compound; space group; observed; functional; remark; net magnetic moment μ [μB per atom]
KCoVO4; I-4; -; r2SCAN+U; -; 0.00
PbRhSc2; #225; -; PBEsol; -; 0.00
CrMo; #221; -; PBE; -; 0.00
HSi2O3Cl; #1; -; optB86b-vdW; -; 0.00
NaKO; #70; -; r2SCANh; -; 0.00
GeAsTe; #166; -; r2SCAN+rVV10; -; 0.00
Li2CuSi; F-43m; -; PBE; -; 0.00
Mo2Cs3Cl9; #160; -; r2SCAN+U; -; 0.00
TlAg2(CN)3; Cm; -; r2SCAN; -; 0.00
CrO3; #2; -; r2SCAN+U+rVV10; -; 0.00
CsHSO4·H2O; #4; -; r2SCAN+rVV10; -; 0.00
Zn8Fe4Y; #139; -; r2SCAN; -; 0.00
HBO2; #7; -; r2SCAN+rVV10; -; 0.00
U3As4; #166; U3As4 (Th3P4 type, I-43d): saturation moment per atom 0.733 μB; PBE; -; 0.00
Sr2As; I4/mmm; -; r2SCAN; -; 0.00
Bi2BaO4Cl; #123; -; r2SCAN+rVV10; -; 0.12
Cu3BrCl2; #119; -; r2SCAN+rVV10; -; 0.00
CaSeO4; I41/a; -; r2SCAN; -; 0.00
Ti2ON; #123; -; PBE; -; 0.00
CuNiO5P; #12; -; r2SCAN; -; 0.00
BeC2N4H2; #82; -; PBE; -; 0.00
Ag3Sr2BaP3; #182; -; r2SCAN; -; 0.00
ThI2Br2; #74; -; r2SCAN+rVV10; -; 0.00
CuLaOS; #129; -; PBE; -; 0.00
KSi2N3; #44; -; r2SCAN+rVV10; -; 0.00
NbClF3; #12; -; r2SCAN+rVV10; -; 0.00
Fe2SrS3; #6; -; r2SCAN; -; 0.00
AlPO4 tridymite; #186; -; PBE; -; 0.00
La3CI5; P-1; -; r2SCAN+rVV10; -; 0.00
CuBaN; #139; -; r2SCAN; -; 0.00
V5K4O14; #5; -; r2SCAN; the magnetic order is undecided; 0.04
RbGe3As3; #36; -; r2SCAN; -; 0.00